First-principles data

compound & symmetry & system & functional & remark & γ$_{surf}$ [J/m2] \\
\hline
(11-20)-oriented Cd$_{2}$HgSeTe$_{2}$ surface & P3m1, #156 & slab thickness = 6.8 Å & LDA & doubtful: it includes the strain energy of another functional's geometry & 0.4 \\
(11-20)-oriented InGa$_{2}$SbAs$_{2}$ surface & P3m1, #156 & slab thickness = 6.4 Å & PBE & - & 0.5 \\